Simulation summary

| Compound | Symmetry | Theory | Remark | Result |
|---|---|---|---|---|
| Li10N3Br | P-6m2 | r2SCAN meta-GGA | - | Br NQCC (absolute value) 15.3 MHz; highest ν_NQR(Br) 7.63 MHz |
| CaIrPt | Imma | r2SCAN meta-GGA | - | g(EF) 0.50 per eV per atom |
| CaLa2YSe4 | P2/m | r²SCAN+rVV10 | - | atomic volume 26.2 Å³/atom |
| AlAu3Ca2 | Cm | r2SCAN meta-GGA | metallic, and in good metals electrons carry most of the heat | K/G 3.35; longitudinal sound velocity 3.37 km s⁻¹; shear sound velocity 1.56 km s⁻¹; Debye velocity 1.75 km s⁻¹; Debye temperature θD 186 K; lower limit of lattice thermal conductivity 0.46 W/m-K |